In-Ga-Zn oxide (amorphous, 2:3:1 metal atomic ratio), In atom (with a share of the trapped electrons; neighbours O at 2.18, 2.20, 2.28, 2.45 and 2.45 Å; nearest metal Ga at 2.65 Å; 4.14 Å from the defect) at interstitial H (charge -1; as a hydroxyl; nearest metals Ga at 2.4 Å, Zn at 2.6 Å, In at 2.8 Å, Ga at 3.0 Å and Ga at 3.1 Å) by r2SCAN ΔSCF (remark: not checked against measurements; a learned potential made the glass; metals trap two of the electrons, and in HSE06 such forms are almost never as stable as charge +1; includes a lasting rearrangement of the glass; without the cell's charged background, about 0.2 eV higher per unit of positive charge) -> EB(In 3d) − ⟨EB(In 3d, defect-free film)⟩ -0.07 eV
model 2 of an amorphous SiO2 film on amorphous InGaZnO4, In atom (bonded to 1 N at 2.07 Å and 4 O at 2.12 to 2.21 Å; bonded to the added N; 1.2 Å into the amorphous InGaZnO4 from the interface) at an O vacancy with 2 N in place of 2 O beside it (charge 0; 2.6 Å into the amorphous InGaZnO4 from the interface) in a stack by PBEsol ΔSCF on HSE06 geometries (remark: atoms' shifts narrowly missed their lab check; one small model of the interface; includes a wider rearrangement of the stack; atoms move off their sites) -> In 3d binding energy shift with respect to the same atom without the defect -0.30 eV, contribution of initial-state effects to the indium 3d XPS shift compared with the same atom without the defect -0.16 eV, In 3d chemical shift due to final-state effects, relative to the same atom in the defect-free system -0.14 eV